Simulation summary

Crystal & Space group & System & Theory & Remark & Result \\
\hline
Pb3SnSe2Te2 & P4mm & neutral Te vacancy (next to 6 Pb), 32-atom cell, from the pure elements & r2SCAN+rVV10 & - & E_form 2.2 eV \\
YCu3Al2 & P6/mmm & neutral vacant aluminum site (VAl), 54-atom supercell, elemental reference states & HSE06 & doubtful: it includes the strain energy of another functional's geometry & E_form 1.7 eV \\
chalcopyrite CuBSe2 & - & palladium at the copper position (PdCu), 25% Pd-doped & r2SCAN+D3(BJ) & - & net magnetic moment of the simulation cell (spin only) 0.963 Bohr magnetons; largest atomic spin magnetic moment 0.407 Bohr magnetons \\
Ta3WIr4 & Pmmm & - & HISS & - & density of states N(E) averaged over approximately E_F ± 0.4 eV 0.429 states/eV per atom \\
Gd2S3-type scandium oxide & Pnma & (100) face, slab thickness = 11.2 Å & PBEsol & - & ionization potential (IP) 6.7 eV \\
CsClF6 & R-3m & (11-20) face, slab thickness = 8.6 Å & SG4 & - & ionization potential (IP) 7.6 eV \\
NbIr2Rh & P4/mmm & Ta substituting for Nb, 25% Ta & r2SCAN & - & a 3.895 angstrom; c-axis lattice parameter 3.873 angstrom; ⟨d_NN⟩ (dopant site, 12-fold coordination) 2.749 angstrom; relative variation of the volume per atom -0.037 % \\
Ti3Nb2Al2 & R-3m & (10-11) face, slab thickness = 7.6 Å & rev-vdW-DF2 & - & density of states N(E) averaged over approximately E_F ± 0.2 eV 1.357 states/eV per atom \\
Nb2FePd & P4/mmm & (110) face, slab thickness = 6.0 Å & HISS & - & calculated electronic band gap 0.0 eV \\
HgAs2 & P-3m1 & (11-20) face, slab thickness = 7.4 Å & optB88-vdW & - & conduction band minimum below the vacuum level 3.9 eV \\
RuRh2 & P-3m1 & (11-20) surface, 5.3 Å film & MS-PBEl & doubtful: it includes the strain energy of another functional's geometry & specific surface energy 2.9 J m⁻² \\
Ca2Rh3NiGa4 & P-4m2 & neutral calcium self-interstitial (Ca_i), 30-atom supercell, elemental reference states & rev-vdW-DF2 & doubtful: it includes the strain energy of another functional's geometry & E_form 3.0 eV \\
HfV3In2C2 & P3m1 & molybdenum at the vanadium position (Mo_V) (site 3 of 3), 1 of 12 replaced & PBEsol & - & substitution energy 0.5 eV \\
SrMg2PtGa & - & (100) film, about 9 Å thick, with Si for the outermost Ga & HSE06 & - & calculated electronic band gap 0.0 eV \\
V2MoCr & Fm-3m & Mn substituting for Mo, 1 in 8 & PBEsol & - & density of states N(E) averaged over approximately E_F ± 0.4 eV 0.913 states/eV per atom \\
WPd6In & P4/mmm & neutral vacant palladium site (VPd) (next to 2 In, 8 Pd and 2 W), 32-atom supercell, elemental reference states & vdW-DF3-opt2 & doubtful: it includes the strain energy of another functional's geometry & E_form 1.9 eV \\
MgYAl & - & (10-10) surface slab, thickness of about 9 Å, with substitution of the outermost Y by Sc & r2SCAN & - & density of states N(E) averaged over approximately E_F ± 0.2 eV 1.030 states/eV per atom \\
zinc-blende mercury selenide & F-43m & zirconium at the mercury position (ZrHg), 1 of 16 replaced & r2SCAN & doubtful & substitution energy -1.6 eV \\
La2SSe2 & Cmcm & - & LDA & - & heat of formation -2.1 eV atom⁻¹ \\
HfZrVS6 & - & tantalum at the vanadium position (Ta_V) in a sheet, 1 of 4 replaced & HSEsol & - & calculated max. energy gap near E_F 0.287 eV; calculated E_gap (HOMO-LUMO) 0.000 eV; net magnetic moment of the simulation cell (spin only) 4 Bohr magnetons; largest atomic spin magnetic moment 1.357 Bohr magnetons \\
La2Ni2GeAs & P-6m2 & aluminum at the germanium position (AlGe), 1 of 4 replaced & r2SCAN & - & density of states N(E) averaged over approximately E_F ± 0.4 eV 0.674 states/eV per atom \\
NaCaCoH6 & F-43m & neutral vacant sodium site (VNa), 36-atom supercell, elemental reference states & LDA & doubtful: it includes the strain energy of another functional's geometry & E_form 3.6 eV \\
La2Rh3Ge & R-3m & neutral boron interstitial defect (B_i), 24-atom supercell, elemental reference states & r2SCAN+SOC & doubtful: it includes the strain energy of another functional's geometry & E_form 1.8 eV \\
Ir2Rh3 & P-1 & neutral vacant rhodium site (VRh) (site 1 of 3), 30-atom supercell & LDA & - & density of states N(E) averaged over approximately E_F ± 0.4 eV 1.188 states/eV per atom \\